Calculated properties

Calculations on the reaction Ru(tmm)(CO)3 → Ru(tmm)(CO)3* (between the inhibitors; Ru(tmm)(CO)3 = tricarbonyl(trimethylenemethane)ruthenium) at a full inhibitor layer of 1,2,4-triazole (bound by triazole → C2H3N3*; 3.8 per nm²), less one molecule per cell, on clean Ru(0001) (1.57 nm² supercell) with rev-vdW-DF2//r²SCAN+rVV10 (remark: not checked against measurements; the inhibitors move aside, over an unknown barrier) yield an E(adsorbed products) − E(separated reactants) of -2.30 eV.
Calculations on the etch step *Cu + *I → CuI(g) (the Cu is an adatom, and takes I from the terrace) on Cu(111) with 1.1 I per nm² on its terrace (0.88 nm² cell) with RPBE//r²SCAN+rVV10 (remark: not checked against measurements) yield a reaction energy to the separated products of 1.55 eV, a ΔE_rxn before desorption of the products of -0.11 eV and a product desorption energy of 1.66 eV.
With rev-vdW-DF2, we obtain for the dissociation of adsorbed CHCHCHCCH into adsorbed CHCHCH and CHC on the Si-terminated TaSi2(10-12) surface (remark: not checked against measurements) an energy of reaction with all species adsorbed separately of -0.77 eV.
With rev-vdW-DF2, we obtain for the reaction Ti(N(CH3)2)2* + H* → Ti(N(CH3)2)* + HN(CH3)2* on N/Ti-terminated TiN(100) (remark: this method puts whole depositions too far uphill) an energy of reaction with all species adsorbed separately of 1.06 eV.
With r²SCAN+rVV10//rev-vdW-DF2, we obtain for the reaction AlH(CH3)2* + TiCl4* → AlH(CH3)2Cl* + TiCl3* on Al-terminated γ-TiAl(110) (remark: this method puts whole depositions too far uphill; a bond is so stretched that an adsorbate may be little more than its pieces; the energy of spin polarization is rev-vdW-DF2's; the slab's lower magnetic state isn't used) an energy of reaction with all species adsorbed separately of 0.33 eV.
With RPBE//rev-vdW-DF2, we obtain for c-[CH(O)CHCHCHCHCH]* + O* → c-[CCH(O)CHCHCHCH]* + OH* on Mo(111) (remark: not checked against measurements) an energy of reaction with all species adsorbed separately of 0.22 eV.
Calculations on CHCHC(ads) → CHC(ads) + CH(ads) on Ir(211) with optB88-vdW//rev-vdW-DF2 (remark: not checked against measurements) yield an energy of reaction with all species adsorbed separately of -0.10 eV.
Calculations on the reaction Al(CH3)I* → Al(CH3)* + I* on Al-terminated θ-CuAl2(001) with r²SCAN+rVV10//rev-vdW-DF2 (remark: this method puts whole depositions too far uphill) yield an energy of reaction with all species adsorbed separately of 0.01 eV.
Calculations on the reaction O-H* + HfCl4 → O-HfCl3* + HCl at a full inhibitor layer of pyrrole (bound by pyrrole + OH* → C4H4N* + H2O; 3.3 per nm²) on amorphous HfO2 with 6.7 OH per nm² (1.19 nm² cell) with optB88-vdW//r²SCAN+rVV10 (remark: not checked against measurements; one patch of a glass that a learned potential made) yield a net reaction energy with reactants and products at infinite separation of -0.27 eV.
With optB88-vdW//rev-vdW-DF2, we obtain for the dissociation of adsorbed SiCl2SiCl3 into adsorbed SiCl3 and SiCl2 on Si-terminated C49 TiSi2(021) (lattice parameters a < c < b) (remark: not checked against measurements) an energy of reaction with all species adsorbed separately of -0.51 eV.
Calculations on the reaction O-H* + MoOCl4 → O-MoOCl3* + HCl at a full inhibitor layer of bis(dimethylamino)dimethylsilane (bound by SiMe2(NMe2)2 + H* → SiC4H12N* + C2H7N; 1.8 per nm²), less one molecule per cell, on amorphous Al2O3 film surface with an areal OH density of 7.2/nm² (1.11 nm² supercell) with rev-vdW-DF2//r²SCAN+rVV10 (remark: not checked against measurements; one patch of a glass that a learned potential made; other bonds change too; the slab has a lower form) yield an E(adsorbed products) − E(separated reactants) of -1.61 eV and a net reaction energy with reactants and products at infinite separation of -1.14 eV.
With rev-vdW-DF2, we obtain for decomposition of surface-bound cyclo[CH(SiCl2)CHCHCHCH] to surface cyclopentadienyl and surface SiCl2 on CoSi2(111) terminated by Si (remark: not checked against measurements) an energy of reaction with all species adsorbed separately of 0.05 eV.
Calculations on the reaction P-O + H2 → P-H + H-O of one molecule with one P-O bond in phosphosilicate glass with one P to eight Si (modelled as Si32P4O74) (at one 1.59 Å bond picked as typical, with the attacked P bonded to 4 O, and the leaving O to 2 P at an angle of 133° to the bond) with rev-vdW-DF2 on r²SCAN+rVV10 geometries (remark: the same calculation in r2SCAN+rVV10 missed its lab check on reaction energies; the glass is a bond-switching model) yield a ΔrE relative to the infinitely separated molecule and glass, negative if exoergic of 0.62 eV.
With optB88-vdW//rev-vdW-DF2, we obtain for CNH2(a) → NH2(a) + C(a) on a tetragonal MoSi2(112) slab terminated by Si (remark: not checked against measurements; the surface itself rearranges) an energy of reaction with all species adsorbed separately of -0.35 eV.
With rev-vdW-DF2, we obtain for the reaction Mo(NH)Br2* → Mo(HBr)NBr* on Mo/N-terminated β-Mo2N(001) (remark: this method puts whole depositions too far uphill) an energy of reaction with all species adsorbed separately of 1.75 eV.
With ωB97M-V//r²SCAN+rVV10, we obtain for the reaction O-H* + O-SiH2(NEt2)* → (O)2SiH2* + HNEt2 (later ligand exchange; following O-H* + SiH2(NEt2)2 → O-SiH2(NEt2)* + HNEt2; the grafted Si is bonded to one O of the surface) on amorphous SiO2 with 4.1 OH per nm² (1.45 nm² cell) (remark: not checked against measurements; may be largely strain; one patch of a glass that a learned potential made) a reaction energy to the separated products of 0.24 eV, an energy of reaction to the adsorbed products (desorption not included) of -0.38 eV and a desorption energy of the gaseous product of 0.62 eV.